First-principles data

Within r²SCAN, MgZn2S2Te (Imm2) is found to have a first-shell S bond distance (max.) of 2.454 Å.
Within HSE, Au$_{2}$ZnSiS$_{4}$ (Pmn2$_{1}$) (-1.2% biaxial strain in the (001) plane) (remark: doubtful: two programs disagree under PBEsol) is found to have a first-shell S bond distance (max.) of 2.533 Å.
S (Cmme) (at 2 GPa) was studied in HSE06+D3, where its first-shell S bond distance (max.) equals 1.857 Å and its volumetric strain equals -15.22 %.
Within r2SCAN+D3(BJ), SbS$_{2}$ (C2/m) (-0.5% biaxial strain in the (001) plane) is found to have a first-shell S bond distance (max.) of 2.715 Å and a strain perpendicular to the (001) plane of 0.252 %.
Nb$_{2}$TiSnS$_{8}$ (P$\bar{1}$) (+3% uniaxial strain along [001]) was studied in r2SCAN+D3(BJ), where its first-shell S bond distance (max.) equals 2.594 Å and its average Poisson strain equals -0.581 %.
InS (Pnnm) (-4.5% biaxial strain in the (010) plane) was studied in r²SCAN, where its first-shell S bond distance (max.) equals 2.549 Å and its strain perpendicular to the (010) plane equals 1.942 %.
Bi2Sb2SSeTe4 (Cm) (+2% uniaxial strain along [001]) was studied in r2SCAN+D3(BJ), where its first-shell S bond distance (max.) equals 2.824 Å and its average Poisson strain equals -0.648 %.
ordered Cd$_{0.4}$Zn$_{0.6}$S$_{0.6}$Se$_{0.4}$ (Imm2) (+3% biaxial strain in the (010) plane) was studied in r²SCAN, where its first-shell S bond distance (max.) equals 2.572 Å and its strain perpendicular to the (010) plane equals -2.294 %.
ordered PtSe$_{0.5}$S$_{0.5}$ (Fmmm) (-1.5% uniaxial strain along [100]) was studied in HSE, where its first-shell S bond distance (max.) equals 2.358 Å and its average Poisson strain equals 0.316 %.
monoclinic Cu2GeS3 (Cc) (+1.5% biaxial strain in the (010) plane) was studied in r²SCAN, where its first-shell S bond distance (max.) equals 2.380 Å and its strain perpendicular to the (010) plane equals -1.043 %.
PbSnSSe (P2/m) (-0.8% biaxial strain in the (010) plane) was studied in r²SCAN, where its first-shell S bond distance (max.) equals 3.030 Å and its strain perpendicular to the (010) plane equals 0.680 %.
Sn$_{3}$S$_{2}$Se$_{4}$ (Cm) (+0.5% biaxial strain in the (001) plane) was studied in r2SCAN+D3(BJ), where its first-shell S bond distance (max.) equals 2.617 Å and its strain perpendicular to the (001) plane equals -0.361 %.
Cu2SiS2Te (Imm2) (at 16 GPa) was studied in r²SCAN, where its first-shell S bond distance (max.) equals 2.183 Å and its volumetric strain equals -13.82 %.
Within rVV10, NiGa$_{2}$S$_{4}$ (C2/m) (-4.5% uniaxial strain along [010]) is found to have a first-shell S bond distance (max.) of 2.425 Å and an average Poisson strain of 1.037 %.
Within r²SCAN, ordered CuAlS$_{1.5}$Te$_{0.5}$ (C2) (+1.5% biaxial strain in the (100) plane) is found to have a first-shell S bond distance (max.) of 2.365 Å and a strain perpendicular to the (100) plane of -1.794 %.
Within r²SCAN, Ni$_{2}$PdS$_{4}$ (Cmmm) (at 3 GPa) is found to have a first-shell S bond distance (max.) of 2.368 Å and a volumetric strain of -3.111 %.
Within r²SCAN, PtSiS (Pca2$_{1}$) (at 10 GPa) is found to have a first-shell S bond distance (max.) of 2.443 Å and a volumetric strain of -5.402 %.
RhGaS (Pmn21) (+2% uniaxial strain along [010]) was studied in HSE, where its first-shell S bond distance (max.) equals 2.491 Å and its average Poisson strain equals -0.667 %.
Within HSE06+D3, H3S2 (P1) (at 1.5 GPa) is found to have a first-shell S bond distance (max.) of 1.352 Å and a volumetric strain of -16.05 %.
ordered Hf$_{0.5}$Zr$_{0.5}$S$_{2}$ (P2/m) (-0.8% biaxial strain in the (001) plane) was studied in r2SCAN+D3(BJ), where its first-shell S bond distance (max.) equals 2.564 Å and its strain perpendicular to the (001) plane equals 0.199 %.
RaS$_{2}$ (C2/c) (-0.8% biaxial strain in the (001) plane) was studied in HSE, where its first-shell S bond distance (max.) equals 2.106 Å and its strain perpendicular to the (001) plane equals 0.760 %.
CsVS$_{2}$ (C2/c) (-1% uniaxial strain along [010]) was studied in GGA-PBEsol, where its first-shell S bond distance (max.) equals 2.223 Å and its average Poisson strain equals 0.240 %.
Sc$_{3}$Se$_{2}$S$_{2}$ (C2/m) (+1% biaxial strain in the (001) plane) was studied in r²SCAN, where its first-shell S bond distance (max.) equals 2.639 Å and its strain perpendicular to the (001) plane equals -0.485 %.
ZnGa$_{2}$STe$_{2}$Se (P1) (+0.8% biaxial strain in the (100) plane) was studied in r²SCAN, where its first-shell S bond distance (max.) equals 2.389 Å and its strain perpendicular to the (100) plane equals -0.604 %.